Relaxed structures from a DFT study of RuCp2 adsorbed on zinc-blende ZnS(110), with one H2S for each top Zn, a third of them split into SH and H

They can include metastable forms and reference structures, such as a clean host or a free molecule. Learned potentials proposed many of the starting structures, and made any amorphous part.

A slab (C10H22RuS36Zn30), relaxed in r2SCAN+rVV10 with the first 24 atoms held:
99
Lattice="11.3905 0 0 0 10.7391 0 0 0 31" pbc="T T F"
S 1.895 3.932 5.009
S 5.694 3.935 5.002
S 9.492 3.94 5
S 1.895 9.301 5.009
S 5.688 9.309 5
S 9.487 9.304 5.002
Zn 0.001 4.998 5.58
Zn 3.793 4.993 5.576
Zn 7.592 4.996 5.572
Zn 3.789 10.368 5.58
Zn 7.589 10.366 5.572
Zn 11.387 10.363 5.576
Zn 5.689 2.686 6.943
Zn 9.492 2.686 6.937
Zn 5.689 8.055 6.937
Zn 9.491 8.056 6.943
Zn 1.89 2.691 6.958
Zn 1.901 8.06 6.958
S 3.791 1.343 7.074
S 7.591 1.341 7.067
S 11.386 1.336 7.069
S -0.001 6.712 7.073
S 3.794 6.706 7.069
S 7.59 6.71 7.067
S 1.893 3.995 8.93
S 5.707 4.014 8.9
S 9.493 3.992 8.923
S 1.879 9.388 8.904
S 5.69 9.366 8.912
S 9.49 9.361 8.929
Zn 11.361 0.004 8.989
Zn 3.787 5.345 8.977
Zn 7.616 5.364 8.974
Zn 11.386 5.354 8.986
Zn 3.8 10.716 8.975
Zn 7.593 10.715 8.972
Zn 5.689 2.611 10.734
Zn 1.892 7.97 10.723
S 3.783 1.33 10.847
S 7.593 6.736 10.838
S 7.602 1.314 10.865
S 11.384 1.35 10.871
Zn 1.898 2.74 10.903
Zn 9.474 2.724 10.884
S 3.8 6.696 10.852
S 11.38 6.668 10.898
Zn 5.679 8.097 10.869
Zn 9.519 8.083 10.882
S 5.61 4.149 12.555
S 1.975 9.496 12.564
Zn 11.368 5.139 12.69
Zn 7.678 5.339 12.655
Zn 7.648 10.564 12.653
Zn 11.3 10.7 12.707
Zn 4.021 0.097 12.801
Zn 3.522 5.433 12.803
S 5.737 9.316 12.819
S 1.861 3.883 12.871
S 9.42 3.918 12.853
S 9.54 9.276 12.864
H 5.532 3.327 13.623
H 2.052 8.616 13.587
H 6.872 7.799 14.011
H 8.167 2.345 14.092
H 10.858 7.646 14.216
H 4.244 7.741 14.182
H 6.36 1.551 14.62
S 7.686 1.211 14.689
S 0.178 1.271 14.716
H 1.549 1.379 14.69
S 3.928 1.429 14.657
S 11.313 6.481 14.749
S 3.616 6.673 14.718
S 7.405 6.705 14.657
H 1.251 6.831 14.726
H 6.15 6.273 14.965
H 4.273 0.446 15.511
H 0.195 0.248 15.632
H 2.169 9.53 15.737
H 9.645 9.476 15.681
C 2.064 9.535 16.812
C 9.715 9.51 16.76
H 9.68 0.966 17.223
H 2.09 0.983 17.316
H 9.765 7.343 17.311
H 2.018 7.357 17.312
C 1.995 8.381 17.649
C 9.762 8.375 17.625
C 2.03 10.696 17.648
C 9.726 10.686 17.575
Ru 0.178 9.564 17.934
C 9.775 10.276 18.94
C 1.922 8.827 19.002
C 9.797 8.848 18.971
C 1.943 10.256 19.003
H 9.79 0.191 19.798
H 1.904 0.152 19.874
H 1.857 8.194 19.874
H 9.839 8.234 19.857

A slab (C10H22RuS36Zn30), relaxed in r2SCAN+rVV10 with the first 24 atoms held:
99
Lattice="11.3905 0 0 0 10.7391 0 0 0 31" pbc="T T F"
S 1.895 3.932 5.009
S 5.694 3.935 5.002
S 9.492 3.94 5
S 1.895 9.301 5.009
S 5.688 9.309 5
S 9.487 9.304 5.002
Zn 0.001 4.998 5.58
Zn 3.793 4.993 5.576
Zn 7.592 4.996 5.572
Zn 3.789 10.368 5.58
Zn 7.589 10.366 5.572
Zn 11.387 10.363 5.576
Zn 5.689 2.686 6.943
Zn 9.492 2.686 6.937
Zn 5.689 8.055 6.937
Zn 9.491 8.056 6.943
Zn 1.89 2.691 6.958
Zn 1.901 8.06 6.958
S 3.791 1.343 7.074
S 7.591 1.341 7.067
S 11.386 1.336 7.069
S -0.001 6.712 7.073
S 3.794 6.706 7.069
S 7.59 6.71 7.067
S 1.893 3.997 8.926
S 5.707 4.011 8.903
S 9.493 3.991 8.923
S 1.882 9.393 8.901
S 5.692 9.371 8.91
S 9.487 9.367 8.925
Zn 11.361 0.002 8.985
Zn 3.789 5.343 8.976
Zn 7.616 5.364 8.974
Zn 11.384 5.352 8.982
Zn 3.801 10.722 8.979
Zn 7.594 10.723 8.976
Zn 5.689 2.606 10.737
Zn 1.898 7.977 10.719
S 3.805 6.701 10.846
S 7.597 6.733 10.84
S 3.781 1.33 10.857
S 7.604 1.315 10.877
S 11.386 1.351 10.864
Zn 1.897 2.741 10.898
Zn 9.477 2.724 10.885
S 11.374 6.692 10.874
Zn 5.686 8.097 10.861
Zn 9.509 8.103 10.886
S 5.613 4.143 12.561
S 1.973 9.487 12.566
Zn 11.352 5.199 12.668
Zn 7.682 5.336 12.661
Zn 7.652 10.563 12.671
Zn 11.299 10.7 12.699
Zn 4.015 0.086 12.814
S 1.854 3.944 12.836
Zn 3.549 5.467 12.812
S 5.739 9.314 12.809
S 9.437 3.924 12.853
S 9.543 9.277 12.871
H 5.537 3.328 13.635
H 2.051 8.607 13.589
H 0.36 2.469 14.035
H 6.894 7.791 14.001
H 8.093 2.327 14.13
H 10.837 7.674 14.238
H 4.251 7.763 14.222
S 7.665 1.178 14.727
S 0.221 1.289 14.695
S 3.88 1.415 14.66
H 6.328 1.48 14.668
S 3.638 6.676 14.738
S 7.405 6.694 14.656
H 1.237 6.855 14.725
H 1.603 1.184 14.752
S 11.302 6.505 14.756
H 6.135 6.276 14.934
H 4.097 0.435 15.57
H 2.13 9.614 15.679
H 5.809 9.467 15.754
C 5.764 9.507 16.834
C 2.113 9.612 16.76
H 2.11 7.428 17.25
H 5.819 0.968 17.282
H 2.12 1.056 17.278
H 5.667 7.345 17.404
C 2.112 0.027 17.605
C 2.099 8.451 17.592
C 5.768 10.69 17.64
C 5.697 8.38 17.708
Ru 3.911 9.595 17.987
C 2.09 8.887 18.951
C 2.097 10.316 18.959
C 5.707 10.291 19.009
C 5.663 8.864 19.051
H 2.09 0.207 19.835
H 2.081 8.248 19.82
H 5.699 0.214 19.861
H 5.613 8.258 19.942

A slab (C10H22RuS36Zn30), relaxed in r2SCAN+rVV10 with the first 24 atoms held:
99
Lattice="11.3905 0 0 0 10.7391 0 0 0 31" pbc="T T F"
S 1.895 3.932 5.009
S 5.694 3.935 5.002
S 9.492 3.94 5
S 1.895 9.301 5.009
S 5.688 9.309 5
S 9.487 9.304 5.002
Zn 0.001 4.998 5.58
Zn 3.793 4.993 5.576
Zn 7.592 4.996 5.572
Zn 3.789 10.368 5.58
Zn 7.589 10.366 5.572
Zn 11.387 10.363 5.576
Zn 5.689 2.686 6.943
Zn 9.492 2.686 6.937
Zn 5.689 8.055 6.937
Zn 9.491 8.056 6.943
Zn 1.89 2.691 6.958
Zn 1.901 8.06 6.958
S 3.791 1.343 7.074
S 7.591 1.341 7.067
S 11.386 1.336 7.069
S -0.001 6.712 7.073
S 3.794 6.706 7.069
S 7.59 6.71 7.067
S 1.897 4 8.926
S 5.711 4.013 8.901
S 9.496 3.995 8.921
S 1.883 9.387 8.904
S 5.694 9.368 8.912
S 9.493 9.361 8.93
Zn 11.364 0.001 8.983
Zn 3.793 5.345 8.976
Zn 7.62 5.367 8.975
Zn 11.388 5.356 8.988
Zn 3.802 10.717 8.976
Zn 7.597 10.716 8.973
Zn 5.695 2.606 10.732
Zn 1.9 7.967 10.721
S 3.786 1.329 10.849
S 7.603 6.74 10.839
S 7.61 1.315 10.867
S 0.001 1.361 10.852
Zn 1.908 2.748 10.9
Zn 9.479 2.729 10.881
S 3.809 6.696 10.851
S 11.384 6.674 10.898
Zn 5.687 8.098 10.867
Zn 9.526 8.094 10.892
S 5.617 4.138 12.555
Zn 7.683 5.331 12.648
S 1.986 9.494 12.559
Zn 11.37 5.153 12.694
Zn 7.665 10.568 12.66
Zn 11.313 10.707 12.673
Zn 4.029 0.099 12.809
Zn 3.537 5.435 12.803
S 5.75 9.324 12.813
S 1.863 3.897 12.864
S 9.43 3.92 12.851
S 9.56 9.287 12.875
H 5.543 3.321 13.628
H 2.047 8.618 13.586
H 6.916 7.792 14.006
H 8.193 2.337 14.102
H 4.258 7.747 14.191
H 10.868 7.66 14.217
H 1.618 1.396 14.649
S 3.893 1.446 14.645
S 7.727 1.201 14.707
S 0.229 1.319 14.67
H 6.404 1.543 14.663
S 3.649 6.664 14.722
S 7.407 6.682 14.652
H 1.26 6.838 14.722
S 11.322 6.499 14.762
H 6.128 6.279 14.914
H 0.232 0.274 15.524
H 4.117 0.473 15.56
H 5.856 9.524 15.706
H 2.23 9.559 15.69
C 5.84 9.532 16.788
C 2.207 9.572 16.77
H 2.221 1.026 17.262
H 5.894 0.978 17.3
H 2.213 7.396 17.288
H 5.76 7.353 17.293
C 2.211 0.001 17.601
C 2.201 8.422 17.619
C 5.796 8.378 17.628
C 5.857 10.69 17.629
Ru 4.013 9.577 17.979
C 5.789 8.821 18.986
C 2.202 8.878 18.971
C 5.826 10.249 18.986
C 2.207 10.306 18.962
H 2.206 0.209 19.829
H 2.201 8.251 19.849
H 5.834 0.145 19.858
H 5.759 8.188 19.859

A slab (C10H22RuS36Zn30), relaxed in r2SCAN+rVV10 with the first 24 atoms held:
99
Lattice="11.3905 0 0 0 10.7391 0 0 0 31" pbc="T T F"
S 1.895 3.932 5.009
S 5.694 3.935 5.002
S 9.492 3.94 5
S 1.895 9.301 5.009
S 5.688 9.309 5
S 9.487 9.304 5.002
Zn 0.001 4.998 5.58
Zn 3.793 4.993 5.576
Zn 7.592 4.996 5.572
Zn 3.789 10.368 5.58
Zn 7.589 10.366 5.572
Zn 11.387 10.363 5.576
Zn 5.689 2.686 6.943
Zn 9.492 2.686 6.937
Zn 5.689 8.055 6.937
Zn 9.491 8.056 6.943
Zn 1.89 2.691 6.958
Zn 1.901 8.06 6.958
S 3.791 1.343 7.074
S 7.591 1.341 7.067
S 11.386 1.336 7.069
S -0.001 6.712 7.073
S 3.794 6.706 7.069
S 7.59 6.71 7.067
S 1.893 3.999 8.927
S 5.704 4.013 8.903
S 9.494 3.996 8.92
S 1.883 9.39 8.906
S 5.692 9.367 8.91
S 9.487 9.362 8.927
Zn 3.786 5.348 8.979
Zn 7.614 5.362 8.973
Zn 11.387 5.358 8.987
Zn 3.803 10.72 8.979
Zn 7.594 10.72 8.976
Zn 11.361 10.737 8.98
Zn 5.69 2.606 10.736
Zn 1.899 7.996 10.742
S 7.596 6.728 10.84
S 3.784 1.325 10.856
S 7.602 1.31 10.877
S 11.386 1.351 10.851
Zn 1.903 2.734 10.89
Zn 9.475 2.716 10.869
S 3.797 6.701 10.854
S 11.382 6.693 10.886
Zn 5.683 8.09 10.86
Zn 9.508 8.097 10.889
S 5.616 4.14 12.563
S 1.967 9.523 12.593
Zn 11.367 5.19 12.675
Zn 7.669 5.343 12.67
Zn 7.636 10.562 12.681
Zn 11.274 10.7 12.686
Zn 4.032 0.102 12.831
S 1.862 3.925 12.839
S 9.438 3.932 12.835
Zn 3.555 5.456 12.819
S 5.731 9.299 12.807
S 9.53 9.271 12.872
H 5.538 3.322 13.637
H 2.032 8.641 13.615
H 6.887 7.789 14.003
H 7.945 2.343 14.109
H 1.066 2.172 14.151
H 10.514 2.252 14.179
H 10.845 7.667 14.235
H 4.231 7.758 14.223
S 0.061 1.373 14.641
S 4.024 1.482 14.634
S 7.601 1.178 14.714
H 6.216 1.408 14.661
S 3.616 6.672 14.742
S 7.403 6.694 14.661
H 1.245 6.844 14.729
S 11.306 6.498 14.757
H 6.137 6.272 14.944
H 4.151 0.519 15.579
H 2.078 9.757 15.644
H 5.762 9.463 15.722
C 2.071 9.785 16.724
C 5.713 9.468 16.803
H 2.245 1.237 17.158
H 5.949 0.898 17.331
H 5.426 7.302 17.293
H 1.898 7.626 17.291
C 2.163 0.226 17.527
C 5.547 8.319 17.635
C 1.97 8.659 17.596
C 5.81 10.616 17.651
Ru 3.867 9.667 17.951
C 1.999 9.143 18.939
C 2.119 10.566 18.896
C 5.545 8.755 18.994
C 5.707 10.174 19.005
H 2.164 0.486 19.749
H 1.943 8.538 19.831
H 5.749 0.063 19.881
H 5.437 8.123 19.862
